First-principles data

| formula | symmetry | case | functional | result |
|---|---|---|---|---|
| tantalum niobium carbide Ta7NbC8 | P2/m | substitutional B impurity at the C site (BC) (site 4 of 4), on 1 of 16 sublattice sites | HSE06 | electronic density of states near the Fermi level (within about 0.4 eV) 0.263 states/eV per atom |
| Sc4PtAu2Zn intermetallic | R-3m | substitutional Ga impurity at the Pt site (GaPt), on 1 of 4 sublattice sites | r²SCAN | electronic density of states near the Fermi level (within about 0.4 eV) 0.661 states/eV per atom |
| La5AgSn2 | I4/mmm | neutral La-on-Sn antisite, 32-atom cell | r²SCAN | electronic density of states near the Fermi level (within about 0.4 eV) 1.073 states/eV per atom |
| uranium cobalt silicide UCo2Si2 | Fmmm | neutral Co vacancy (VCo), 30-atom supercell | PBEsol | electronic density of states near the Fermi level (within about 0.4 eV) 1.578 states/eV per atom; spin polarization near the Fermi level 2.69 %; total magnetization of the cell 1.412 μ_B; largest atomic spin magnetic moment 1.243 μ_B |
| MnFe4 intermetallic | R-3m | - | optPBE-vdW | electronic density of states near the Fermi level (within about 0.4 eV) 1.148 states/eV per atom; spin polarization near the Fermi level 39.19 %; largest atomic spin magnetic moment 1.998 μ_B |
| chromium nickel antimonide CrNi6Sb | P4/mmm | neutral Ni vacancy (VNi) (next to 4 Cr and 8 Ni), 32-atom supercell | r2SCAN+rVV10 | electronic density of states near the Fermi level (within about 0.4 eV) 0.953 states/eV per atom; spin polarization near the Fermi level 34.74 %; total magnetization of the cell 11.02 μ_B; largest atomic spin magnetic moment 2.667 μ_B |
| Ta8Pt intermetallic | I4/mmm | neutral Ta vacancy (VTa) (14-fold site), 27-atom supercell | r2SCAN+SOC | electronic density of states near the Fermi level (within about 0.4 eV) 0.807 states/eV per atom |
| copper gallium germanide Cu12GaGe3 | Fmm2 | - | PBEsol | electronic density of states near the Fermi level (within about 0.4 eV) 0.282 states/eV per atom |